Calculated properties

* methylated amorphous SiO2 (a model of SiOCH), with 2.8 Si-CH3 and 1.4 OH per nm², reaction Ru(tmm)(CO)3 → Ru(tmm)(CO)2* + CO (Ru(tmm)(CO)3 = tricarbonyl(trimethylenemethane)ruthenium) at a full inhibitor layer of octylphosphonic acid (bound by OctPO3H2 + OH* → PC8H18O3* + H2O; 0.7 per nm²), 1.45 nm² cell, gas at 10 Pa: transition-state theory on optB88-vdW//r2SCAN+rVV10 (remark: not checked against measurements; a spectator ligand has slipped on or left its metal; from a constrained structure, not a true saddle; one patch of a glass that a learned potential made; the constraint may raise the top; the slab may have a lower form; the true top may be higher; with estimated vibrations) log k (base 10, k in s⁻¹) for the surface reaction from the adsorbed state at 250 °C -8.9